Simulation summary

When tetragonal TiNbNi in No. 107 is calculated with DFT (PBEsol), the density of states within about 0.2 eV of the Fermi level is 0.842 states/eV per atom, the mean Fermi velocity is 3.284 10⁵ m/s, the shear modulus (Hill average) is 43.40 GPa, the Young's modulus (Hill average) is 120.4 GPa, the elastic constant C11 is 239.1 GPa and the elastic constant C12 is 117.6 GPa.
We ran PET-OMat-S+D3(BJ) (machine-learned potential) on monoclinic arsenic triselenide in No. 12 and found that its lowest optical phonon at the zone centre (negative if imaginary) is 57.32 cm⁻¹.